Computed values

r²SCAN predicts that Be₂CoS₃ [I-4m2, no. 119] has an epitaxial strain on nickel (001) at the optimal symmetry-conserving lattice match of 0.7 %, a minimum matching area on Ni(001) within 2% lattice mismatch of 12 Å², a misfit strain for the best simple symmetry-preserving match to Ni(001) of 0.7 % and an epitaxial strain on Ni(001) (best simple match) of 0.7 %.
r²SCAN predicts that Mn3Co13Be2Si2 [P4/mmm] has a cell volume per atom of 11 A^3/atom.
r²SCAN predicts that MnSiN2 [Pna21] has a minimum matching area on Fe(001) within 2% lattice mismatch of 107 Å² and an epitaxial strain on Fe(001) (best simple match) of 11.1 %.
r2SCAN+U gives MnTi₂Cl₆ [C2/c, no. 15] a calculated bandgap energy of 2.1 eV.
r²SCAN gives SrMnFeAs₂ [P-3m1, no. 164] a cell volume per atom of 22 A^3/atom.
r²SCAN gives PrMnSiH [P4/nmm, no. 129] a ΔEf of -0.7 eV atom⁻¹.
r²SCAN gives BaCoS2 [Pmmn] a net magnetic moment μ of 0.0 μB per atom.
r²SCAN predicts that Li2HfO3 [C2/c] has a cell volume per atom of 10 A^3/atom.
r²SCAN predicts that SrCoO₂ [P4/nmm, no. 129] has a ρ of 4.80 g/cc, an energy relative to competing phases of 267 meV atom⁻¹ and a cohesive energy per atom of 4.88 eV atom⁻¹.
PET-OMAD, on a structure that it relaxed and DFT didn't predicts that lithium fluoride [P6₃/mmc, no. 194] (partner: Li(001)) has a MLIP work of adhesion Wad with Li(001) (MLIP-relaxed structure, no DFT relaxation) of 0.82 J/m^2, a Wad/W_coh with Li(001) (MLIP energies and geometry, not DFT-relaxed) of 0.99 and a γ_int with Li(001) (MLIP energy and relaxation, not DFT-relaxed) of 0.27 J/m^2.
r2SCAN+U predicts that MnO [Pm-3n] has a largest local moment of 4.03 μ_B, a Js of 0.00 T and a magnetic energy difference ΔE = E_other − EFM (lowest-energy other order) of -113 meV per magnetic atom. Experimentally, MnO (Fm-3m) has an ordered moment of 4.58 μB (for Mn).
LDA predicts that ZnTh(BO₃)₂ [P-42₁m, no. 113] has a cell volume per atom of 12 A^3/atom.
r²SCAN predicts that KCaBi [P4/nmm, no. 129] has a ΔEf of -0.9 eV atom⁻¹.
r²SCAN predicts that Cu2MnAl-type Mn₂CoAl has a misfit strain for the best simple symmetry-preserving match to Ge(001) of 4.1 %.
r²SCAN gives MnFe₄Co₅ [C2/m, no. 12] a largest local moment of 3.36 μ_B, a Js of 2.41 T, a spin polarization ratio at the Fermi energy (absolute value) of 55 % and a magnetic energy difference ΔE = E_other − EFM (lowest-energy other order) of 147 meV per magnetic atom.
r²SCAN predicts that Mn₃Ni₄Ga [P4/mmm, no. 123] has a largest local moment of 3.76 μ_B, a Js of 1.70 T, a spin polarization ratio at the Fermi energy (absolute value) of 11 % and a magnetic energy difference ΔE = E_other − EFM (lowest-energy other order) of 41 meV per magnetic atom.